tantalum sulfide (TaS₂), neutral sulfur vacancy defect in a sheet, 36-atom supercell by PBEsol => vertical distance between the top and bottom atoms 3.186 Å, average outward breathing displacement of the defect's nearest neighbours 0.269 Å, maximum host-atom displacement 0.637 Å